Computed values

Compound; Symmetry; Case; Method; Remark; Result
CrCuSi₂Te₆; R3, rhombohedral; -; r2SCAN meta-GGA; doubtful: it includes the strain energy of another functional's geometry; E_mix (ref. CrSiTe₃ and CuSiTe₃, both R3̄) 15.48 meV per atom
GaAl₂As₂Sb; Cm, monoclinic; -; r2SCAN meta-GGA; -; calculated minimum direct energy gap 1.303 eV
CoNi₂Ga; P4/mmm, tetragonal; -3% axial strain in the [001] direction; MACE-MPA-0 (machine-learned potential); -; lowest zone-center optical phonon frequency (negative if imaginary) 153.7 cm⁻¹
InLiSn; F4̄3m, cubic; -; r2SCAN meta-GGA; -; "total EPC strength λ 1.116; electron mean free path λ (300 K) 4.637 nm"